First-principles data

γ(H)-Bi2MoO6 | r2SCAN+rVV10 | cohesion energy: 4.91 eV atom⁻¹
K4Nb2S11 [No. 29] | r²SCAN | cohesion energy: 3.95 eV atom⁻¹
olivine Cd2GeO4 | r2SCAN+rVV10 | cohesion energy: 4.20 eV atom⁻¹
LiOH [No. 129] | r²SCAN | cohesion energy: 3.88 eV atom⁻¹; vs lab value: cohesive energy = 263.68 kcal/mol (single crystal, 0 K)
Tl2O [R-3m] | r²SCAN | cohesion energy: 3.00 eV atom⁻¹; vs lab value: cohesive energy = 2.69 eV per atom (heats of formation)
NaCl-type YbS | r²SCAN | cohesion energy: 4.96 eV atom⁻¹; vs lab value: cohesive energy = 199.4 kcal/mol (mass spectrometry)
CrSi [No. 198] | r2SCAN+rVV10 | cohesion energy: 4.47 eV atom⁻¹
θ-Fe4Al13 [No. 12] | r²SCAN | cohesion energy: 4.07 eV atom⁻¹
CsCl-type TiOs, on the r2SCAN structure | RPA | cohesion energy: 7.35 eV atom⁻¹
Rb4Ge(P2S6)2 [No. 15] | r²SCAN | cohesion energy: 3.47 eV atom⁻¹
Y5Pb3 [P63/mcm] | r2SCAN+rVV10 | cohesion energy: 4.64 eV atom⁻¹
Cr3B4 [No. 71] | r²SCAN | cohesion energy: 5.41 eV atom⁻¹